Cu3AsS4 (P-43m), +3% biaxial strain parallel to (111) / mBEEF / DOS near EF (about ±0.2 eV): 0.392 states/eV per atom / total energy per atom referenced to zero strain: 14.81 meV/atom / mean in-plane stress (negative in compression): 4.602 GPa